Calculated properties

Task: estimate the rev-vdW-DF2//r2SCAN+rVV10 result for the reaction AsH2C(CH3)3(g) → AsHC(CH3)3* + H* (dissociative adsorption) at the two atoms of the upper terrace's last dimer (bare Si and bare Si) on stepped silicon (001)-(2×1) surface, rebonded SB edge structure, all other surface sites capped by H (4.73 nm² cell) (remark: not checked against measurements).
Answer: pre-reaction adsorption energy, negative when bound -1.08 eV and reaction energy ΔE, separated reactants → product -2.39 eV

Task: estimate the HSE06-D3(BJ)//r2SCAN+rVV10 with a ωB97M-V cluster correction result for the reaction O-MoCl4* + MeOH → O-MoCl3(OMe)* + HCl (co-reactant's ligand exchange; following O-H* + MoCl5 → O-MoCl4* + HCl; the grafted Mo is bonded to one O of the surface) on SiO₂(101) surface (α-cristobalite) bearing 4.9 OH/nm² as single silanols (1.63 nm² cell) (remark: not checked against measurements).
Answer: pre-reaction adsorption energy, negative when bound -1.10 eV, E_rxn (separated products vs. separated reactants) 0.15 eV, reaction energy from separated reactants to adsorbed products, before desorption -0.31 eV and desorption energy of the gas-phase product 0.47 eV

Q: What does RPBE//r2SCAN+rVV10 give for the reaction BH3(g) → BH2* + H* (dissociative adsorption; BH2 goes to the Ge atom and H to the Si atom) at two bonded surface atoms (bare Si and bare Ge) on Si(110) surface with its remaining dangling bonds terminated by H (1.25 nm² cell) (remark: not checked against measurements)?
A: The pre-reaction adsorption energy, negative when bound is -1.03 eV and the reaction energy ΔE, separated reactants → product is -1.23 eV.